Computed values

We ran r²SCAN molecular dynamics on the recoil ejection of F from the surface of initially bare TiN(100), then modified (N replaced by 3 F: 1.4 per nm²) (6.491 eV F recoil perpendicular to and away from the surface, outermost site, 1 F–Ti surface bond, cell area 0.71 nm², 0 K, one run) (remark: the fragment may still share charge with the slab where its flight was stopped) and found that its magnetic moment within the F's atomic spheres (at 6.87 fs) is 0.00 μB, its magnetic moment within the F's atomic spheres (at 14.75 fs) is 0.00 μB, its magnetic moment within the F's atomic spheres (at 22.35 fs) is 0.00 μB, its magnetic moment within the F's atomic spheres (at 32.77 fs) is 0.21 μB and its magnetic moment within the F's atomic spheres (at 44.36 fs) is 0.34 μB.